Computed values

- Ta2N in P-31m, No. 162, dissolved Hf, rich limits set by the pure elements or spontaneous vacancies, ignoring other compounds: PBEsol on r2SCAN geometries (remark: the same calculation in r2SCAN missed its lab check) Ta-rich equilibrium activation enthalpy of diffusion via V_Ta, with its most stable site as the zero of energy 6.44 eV, activation energy for Ta-vacancy-mediated diffusion at equilibrium under N-rich conditions, referenced to the most stable site 4.85 eV